DFT results

We ran DFT-PBE on YSc4N5 in R-3m (remark: doubtful: it includes the strain energy of another functional's geometry) and found that its formation energy is -1.86 eV per atom.
We ran DFT-PBE on lanarkite (O₅Pb₂S) ([010] axis strained by -3%, remaining dimensions unchanged) and found that its calculated smallest direct gap is 3.273 eV.
When alpha-MoO3 in Pnma is calculated with DFT (LDA), the calculated band gap is 1.28 eV. As measured, it has a band gap of 2.9 eV (crystalline).
We ran GFN1-xTB (tight binding) on SnGe5 in Imm2 (+0.8% biaxial strain in the (100) plane) and found that its energy relative to the unstrained cell is 1.241 meV/atom and its mean in-plane stress, positive in tension is 0.972 GPa.